First-principles data

Sr8Ag [I4/mmm], (100) surface, 13.7 Å film by HSE06 → work function φ 2.56 eV
(1 0 0) YCuBi2 surface [P4/nmm, No. 129], 4.5 Å thick by BLYP → EA 3.47 eV
Cu3ScAl2SiSe8 [P-4] by MS2 (remark: doubtful: it includes the strain energy of another functional's geometry) → ΔHf -0.67 eV per atom
ScPd5As [P4/mmm, No. 123], substitutional Al on the As site, on 1 of 4 sublattice sites by MACE-MPA-0 (machine-learned potential) → substitutional energy -0.48 eV